With r2SCAN, we obtain for the MgTi3N4(100) surface in I4/mmm a r²SCAN adsorption energy of CH3 of 0.85 eV.
Calculations on the Cu5Si(21-30) surface in P-62m (slab: large) with r2SCAN yield a r²SCAN adsorption energy of CH3 of 0.38 eV.
With r2SCAN, we obtain for the CrCoGa2(110) surface in Fm-3m a r²SCAN adsorption energy of CH3 of 0.79 eV.